| compound | method | magnetic moment [μB/atom] |
|---|---|---|
| MnP-type vanadium monoarsenide | PBEsol | 0.0 |